First-principles data

When the reaction step from RuCl4* and Si(CH3)3* to RuCl3* and SiCl(CH3)3* on the Ru(0001) facet is calculated with rev-vdW-DF2 (remark: this method missed its lab check; close to its periodic image, so may depend on the cell's size; the barrier may be too low, as DFT didn't follow the whole path; only an estimate, as no saddle converged), the activation barrier with respect to the separately adsorbed reactants is 2.51 eV.

We ran rev-vdW-DF2 on cyclo[C(CHCH2)CHCHCHCHCH](ads) + O(ads) → cyclo[C(CHCH)CHCHCHCHCH](ads) + OH(ads) on Mo(111) (remark: this method missed its lab check) and found that its activation barrier with respect to the separately adsorbed reactants is 1.04 eV.